DFT results

Formula, Space group, Case, Theory, Remark, Result
Pt7Ag2(0001), #162, film thickness 13.8 Å, WC, -, "near-Fermi-level density of states (DOS, window half-width ≈ 0.2 eV) 1.243 states/eV per atom"
CaAuAs, -, "(11-20)-oriented slab, ca. 11 Å thick, in the ordered crystal's own setting, outermost As sites occupied by Sb", HSE06, -, "near-Fermi-level density of states (DOS, window half-width ≈ 0.2 eV) 0.245 states/eV per atom"
VPd2Zn, #123, -, LDA, -, "near-Fermi-level density of states (DOS, window half-width ≈ 0.2 eV) 0.639 states/eV per atom; Fermi-surface average of v_F 3.858 10⁵ m/s"
Ti2TaGe2(100), #127, film thickness 13.5 Å, HSE03+SOC, -, "near-Fermi-level density of states (DOS, window half-width ≈ 0.2 eV) 0.600 states/eV per atom"
MgPtSn, P-62m, "(10-10) surface, 17.2 Å film", r²SCAN, doubtful, "near-Fermi-level density of states (DOS, window half-width ≈ 0.2 eV) 0.327 states/eV per atom"
Hf2RuSi2(100), #127, film thickness 9.4 Å, r2SCAN+SOC, -, "near-Fermi-level density of states (DOS, window half-width ≈ 0.2 eV) 0.586 states/eV per atom"
Y2Pt2In, #127, -, WC, doubtful, "near-Fermi-level density of states (DOS, window half-width ≈ 0.2 eV) 0.542 states/eV per atom"
NbRh2Al, -, "(110)-oriented slab, thickness t ≈ 8 Å", BEEF-vdW, -, "near-Fermi-level density of states (DOS, window half-width ≈ 0.2 eV) 0.833 states/eV per atom"
Fe4PdNi5(110), #47, film thickness 4.1 Å, HSE06, -, "near-Fermi-level density of states (DOS, window half-width ≈ 0.2 eV) 0.246 states/eV per atom; spin polarization near E_F -7.68 %; max. atomic spin moment m_s 3.445 Bohr magnetons"
ScAgAs2, -, "(101) film, about 11 Å thick (on the ordered crystal's own axes), with Li for the outermost Ag", vdW-DF-C09, -, "near-Fermi-level density of states (DOS, window half-width ≈ 0.2 eV) 0.410 states/eV per atom"
Ag4Cu(100), #12, film thickness 9.4 Å, PBEsol, -, "near-Fermi-level density of states (DOS, window half-width ≈ 0.2 eV) 0.276 states/eV per atom"
Fe2Pd6Au, #69, -, PBEsol, -, "near-Fermi-level density of states (DOS, window half-width ≈ 0.2 eV) 0.790 states/eV per atom; spin polarization near E_F -54.65 %; Hill shear modulus 67.46 GPa; polycrystalline Young's modulus (Hill) 181.4 GPa; max. atomic spin moment m_s 3.174 Bohr magnetons; Hill-averaged Poisson ratio 0.345"
Sc4Pd2Ag, -, "(0001)-oriented slab, ca. 15 Å thick, in the ordered crystal's own setting, outermost Sc sites occupied by Zr", r²SCAN, -, "near-Fermi-level density of states (DOS, window half-width ≈ 0.2 eV) 0.937 states/eV per atom"
NiAu, -, "(001)-oriented slab, thickness ≈ 14 Å, Cu substituted for the outermost Au", HSE06, -, "near-Fermi-level density of states (DOS, window half-width ≈ 0.2 eV) 0.226 states/eV per atom; spin polarization near E_F 1.91 %; max. atomic spin moment m_s 0.868 Bohr magnetons"
ScPt3Al2(10-10), #194, film thickness 11.1 Å, HSE12s, -, "near-Fermi-level density of states (DOS, window half-width ≈ 0.2 eV) 0.451 states/eV per atom"
Hf2WTiC4, #160, -, PBEsol, -, "near-Fermi-level density of states (DOS, window half-width ≈ 0.2 eV) 0.251 states/eV per atom; Hill shear modulus 204.7 GPa; polycrystalline Young's modulus (Hill) 495.5 GPa; C11 549.8 GPa; C12 130.0 GPa; C13 170.4 GPa"
ZrTiCoPd, #99, -, MS-PBEl, -, "near-Fermi-level density of states (DOS, window half-width ≈ 0.2 eV) 0.867 states/eV per atom; Fermi-surface average of v_F 2.871 10⁵ m/s"
RuRh2Pt, I-4m2, "(100) surface, 9.5 Å film", r²SCAN, doubtful, "near-Fermi-level density of states (DOS, window half-width ≈ 0.2 eV) 1.430 states/eV per atom"
Sn3AsTe2(001), #12, film thickness 13.1 Å, LDA, -, "near-Fermi-level density of states (DOS, window half-width ≈ 0.2 eV) 0.430 states/eV per atom"
U2Co2Al(100), #127, film thickness 3.5 Å, r²SCAN, doubtful, "near-Fermi-level density of states (DOS, window half-width ≈ 0.2 eV) 0.500 states/eV per atom; spin polarization near E_F 20.28 %; max. atomic spin moment m_s 2.027 Bohr magnetons"
Ni2CuAl(110), #47, film thickness 4.1 Å, WC, -, "near-Fermi-level density of states (DOS, window half-width ≈ 0.2 eV) 0.631 states/eV per atom"
TiVCrMn(110), #99, film thickness 6.1 Å, PBEsol, doubtful, "near-Fermi-level density of states (DOS, window half-width ≈ 0.2 eV) 1.316 states/eV per atom; spin polarization near E_F -16.04 %; max. atomic spin moment m_s 1.446 Bohr magnetons"
ZrMo2B4(010), #71, film thickness 8.2 Å, r2SCAN+D3(BJ)-ATM, -, "near-Fermi-level density of states (DOS, window half-width ≈ 0.2 eV) 0.435 states/eV per atom"
AuIn, -, "(001)-oriented slab, thickness ≈ 13 Å, Pd substituted for the outermost In", HSE06, doubtful, "near-Fermi-level density of states (DOS, window half-width ≈ 0.2 eV) 0.228 states/eV per atom"